Computed values

[LDA] tetragonal HfRu2B2 in I4/mmm, tetragonal: formation enthalpy = -0.5 eV atom⁻¹
[SCAN+rVV10] cubic VCr2 in Fd-3m, cubic: cell volume per atom = 12 A^3/atom
[TASK] orthorhombic Li2TaNbO6 in Amm2, orthorhombic: hole effective mass (harmonic mean over directions) = 3.414 m₀
[SCAN] rhombohedral Hf2TaCN in R3m, rhombohedral (remark: doubtful: it includes the strain energy of another functional's geometry): formation enthalpy = -1.1 eV atom⁻¹
[BEEF-vdW] Zr2CAs in P63/mmc: DOS within ~0.2 eV of EF = 0.628 states/eV per atom
[PBEsol] monoclinic In6N2AsPSb2 in Cm, monoclinic: bulk modulus B0 = 60 GPa
[r²SCAN] tetragonal LaRu2In2C in P4/mmm, tetragonal: cell volume per atom = 18 A^3/atom
[PBEsol] tetragonal LaInC in P4/nmm, tetragonal, at the lattice parameters of LaInO: calculated Eg = 0.0 eV